P_Ge + H near the GeO2/Ge(001) interface, 3.6 Å deep in Ge, measured from interface 1; r²SCAN (remark: one site in one model; one charge is only metastable; the passivant doesn't stay bonded at the defect; the same calculation in HSE06 missed its lab check); thermodynamic transition level ε(0/-1) relative to the Ge valence band maximum: 0.93 eV; thermodynamic transition level ε(0/-2) relative to the Ge valence band maximum: 0.63 eV; thermodynamic transition level ε(-1/-2) relative to the Ge valence band maximum: 0.33 eV
interstitial H near the interface of SiO2 on Ge(001), 2.4 Å into the amorphous SiO2 from interface 2, bonded to 1 O at charge +1, bonded to 1 H at charge -1; HSE06 (remark: one site in one model; the defect moves or rebonds away from this site; its depth differs with its charge; this method missed its lab check); thermodynamic transition level ε(+1/-1) relative to the Ge valence band maximum: 0.39 eV; (+1/-1) charge transition level below the CBM of Ge: 0.27 eV; +1/-1 CTL referenced to the VBM of amorphous SiO2: 4.09 eV; trap level (+1/-1) below EC of a-SiO2: 3.38 eV